According to r²SCAN+rVV10, hexagonal Zr2NiP2(11-20) in P6_3/mmc, No. 194 (slab thickness = 7.5 Å) has a γ_surf of 2.35 J/m2.
According to r2SCAN meta-GGA, the (100) surface of MgIrGe in P4/nmm (8.2 Å film) has a γ_surf of 1.34 J/m2.